DFT results

r2SCAN meta-GGA run on hexagonal Sn3Sr2O8 (No. 186) (remark: signs depend on the cell's orientation) finished: second harmonic generation (SHG) coefficient d33 = -1.77 pm/V, second harmonic generation (SHG) coefficient d31 = 0.40 pm/V
r2SCAN meta-GGA run on rhombohedral TaSr3LiO6 (No. 167) finished: F_vib including zero-point energy at 50 K = 52 meV per atom, F_vib including zero-point energy at 100 K = 50 meV per atom, F_vib including zero-point energy at 200 K = 37 meV per atom, F_vib including zero-point energy at 298 K = 15 meV per atom, F_vib including zero-point energy at 600 K = -90 meV per atom, F_vib including zero-point energy at 1000 K = -287 meV per atom